Simulation summary

Crystal; Space group; Method; Result
monoclinic KCrSn₂O₆; Pm; r2SCAN+U; "D_calc 4.45 g/cc; signed distance to the hull of all other phases (positive above) 92 meV per atom"
Lu2HfO4S; Cmcm; HSE06; theoretical E_gap 4.37 eV